[r2SCAN+rVV10] (11-20) face of 4H-SiC, initially bare, after uptake of 14.9 S per square nanometre, reaction S(g) → S(surface), 1.07 nm² supercell (remark: this method missed its lab check on metals; a rebuilt layer, which a real surface needn't reach): coverage-averaged reaction energy, 0 → this coverage = -3.83 eV